Simulation summary

NO adsorbed on Ru(0001) precovered with 2.9 PF3 per nm², 1.02 nm² cell
functional: rev-vdW-DF2
shortest interfacial N–Ru bond, adsorbate N to surface Ru: 2.03 Å
intramolecular N–O bond length of the adsorbed species: 1.22 Å